monoclinic ordered Hf0.5Zr0.5O2 (010) (Pc), film thickness 10.1 Å | PBE0@PBE | EA 2.62 eV
tetragonal ZnIr2V (110) (P4/mmm), film thickness 9.9 Å | HSE | calculated band gap Eg 0.00 eV
triclinic ordered InAs0.5Sb0.5 (P1), substitutional Ge impurity at the Sb site (Ge(Sb)) (site 1 of 2), 1 out of 8 | r²SCAN | cell parameter a 4.453 Å | b-axis lattice constant 7.702 Å | lattice parameter c 7.731 Å | mean dopant–neighbour distance over the 4 closest atoms 2.621 Å | per-atom volume change ΔV/V0 -1.563 %
orthorhombic IrTiSc (010) (Pnma), film thickness 8.6 Å | HSE12s | average DOS within approximately ±0.2 eV of the Fermi level 0.757 states/eV per atom